Li3MnO2F2 (space group Cmmm) / r2SCAN+U / V/N 8.7 Å³/atom
K<sub>2</sub>ZrAs<sub>2</sub>O<sub>6</sub> (space group No. 164) / DFT-r2SCAN / V/N 17.7 Å³/atom
CsEuVS4 (space group P21/m) / r2SCAN+rVV10 / V/N 27.7 Å³/atom
NaIn2PaSe4 (space group P2/m) / r2SCAN+rVV10 / V/N 28.0 Å³/atom
Y2MgAg5 (space group I4/mmm) / DFT-r2SCAN / V/N 20.8 Å³/atom
BaCu(PO<sub>4</sub>)Cl (space group No. 19) / DFT-r2SCAN / V/N 15.6 Å³/atom
C<sub>12</sub>H<sub>8</sub>Br<sub>2</sub>N<sub>2</sub>O<sub>2</sub>Os (space group No. 7) / r2SCAN+rVV10 / V/N 12.8 Å³/atom
Y6N3SeS2 (space group C2/m) / DFT-r2SCAN / V/N 18.1 Å³/atom
Ca5Sn (space group Cmmm) / DFT-r2SCAN / V/N 34.9 Å³/atom
SrPdAgIn (space group No. 160) / DFT-r2SCAN / V/N 25.2 Å³/atom
SrYCuSe<sub>3</sub> (space group No. 63) / DFT-r2SCAN / V/N 24.5 Å³/atom
Sr3Ag2O5 (space group Immm) / DFT-r2SCAN / V/N 15.3 Å³/atom
Ni<sub>3</sub>RhSe<sub>8</sub> (space group No. 164) / r2SCAN+rVV10 / V/N 18.5 Å³/atom
NiPtTe4 (space group P2/m) / r2SCAN+rVV10 / V/N 23.8 Å³/atom
Zr<sub>12</sub>Zn<sub>3</sub>Al (space group No. 123) / DFT-r2SCAN / V/N 20.6 Å³/atom
Ca<sub>5</sub>Ag<sub>2</sub>Bi<sub>5</sub> (space group No. 12) / r2SCAN+rVV10 / V/N 29.2 Å³/atom
HfGeBr<sub>6</sub> (space group No. 12) / r2SCAN+rVV10 / V/N 30.4 Å³/atom
BaCeCuTe<sub>3</sub> (space group No. 63) / r2SCAN+rVV10 / V/N 32.6 Å³/atom
CaNiGe<sub>2</sub>O<sub>6</sub> (space group No. 14) / r2SCAN+U / V/N 11.6 Å³/atom
Sc<sub>2</sub>ZrNiCu<sub>2</sub>In<sub>3</sub> (space group No. 38) / DFT-r2SCAN / V/N 18.1 Å³/atom
Ba3IrO6 (space group Fm-3m) / DFT-r2SCAN / V/N 17.1 Å³/atom
Ba<sub>8</sub>H<sub>2</sub>As<sub>4</sub>O (space group No. 139) / r2SCAN+rVV10 / V/N 30.5 Å³/atom
Cs<sub>2</sub>PtVS<sub>4</sub> (space group No. 70) / r2SCAN+rVV10 / V/N 28.4 Å³/atom
MnRu<sub>2</sub>As (space group No. 225) / DFT-r2SCAN / V/N 13.5 Å³/atom